Computed values

crystal	space group	case	theory	remark	result
AlBNP	P3m1	-	rSCAN	-	computed bandgap energy 1.6 eV
B2 W0.5Mo0.5	-	-	vdW-DF-C09	-	elastic constant C44 133.0 GPa; Poisson's ratio (Voigt–Reuss–Hill average) 0.296; longitudinal wave velocity of the polycrystalline aggregate 5.820 km/s; S-wave velocity of the polycrystalline material 3.134 km/s; Debye temperature ΘD from the average sound velocity 416.5 K
PtPdSi2	Pmn21, orthorhombic	-3% uniaxial strain along [100], other dimensions held	PBEsol	-	density of states within about 0.2 eV of the Fermi energy 0.231 states/eV per atom; total energy per atom referenced to zero strain 10.42 meV atom⁻¹; stress along the uniaxial loading direction (positive for tension) -7.675 GPa
ordered GdGa0.5Al0.5O3	C2/m, monoclinic	-	MACE-MPA-0 (machine-learned potential)	-	B0 157 GPa
ordered Cd0.5Zn0.5S	R3m, rhombohedral	-2.4% uniaxial strain along [0001], other dimensions held	PBE	-	computed bandgap energy 1.4 eV
CsCl-type TaMo	-	+0.5% biaxial strain in the (111) plane	EAM (force field)	-	wavenumber of the lowest-lying optical phonon at the Brillouin zone centre (negative if imaginary) 169.5 cm⁻¹
ordered Ta0.5Nb0.5P	Imm2, orthorhombic	+1% biaxial strain in the (010) plane	PBEsol	-	total energy per atom referenced to zero strain 3.319 meV atom⁻¹; average in-plane stress (tensile positive) 3.150 GPa
GaBP2	R3m, rhombohedral	+2% biaxial strain in the (0001) plane	PBE	-	atomic volume 17 Å3/atom
IrRhAg6	P-6m2	-	PET-OMAD-S (machine-learned potential)	without LO-TO splitting	ω_max(Γ) 210 cm⁻¹
YScInN3	P3m1, trigonal	-	TPSS	-	atomic volume 13 Å3/atom
IrPt3Ge2Si2	Pm, monoclinic	-	PBE	-	unit cell dimension a 5.643 Å; lattice constant b 3.665 Å; lattice constant c 6.112 Å; mass per unit volume 12.86 g/cm^3; ⟨dNN⟩ 2.458 Å; lattice angle β of the conventional cell 90.22 degrees
Pb2SbTaO6	P4/mmm, tetragonal	-	MACE-MPA-0 (machine-learned potential)	-	formation energy -1.8 eV/atom
Ti4CN	I-4m2	-	PBE	-	density of states within about 0.2 eV of the Fermi energy 0.545 states/eV per atom
ThRh3	Pm-3m	-	AM05+SOC	-	density of states within about 0.2 eV of the Fermi energy 0.897 states/eV per atom; mean Fermi speed 4.312 10⁵ m/s
Sn2GeSi5	R3m	-	PBEsol	-	formation energy 0.1 eV/atom
RuNiSi4	C2/m, monoclinic	-	LDA	-	formation energy -0.5 eV/atom